Q: What does rev-vdW-DF2 give for SnCd$_2$MgSe$_4$ (Imm2)?
A: The ΔE$_f$ is -0.36 eV atom⁻¹.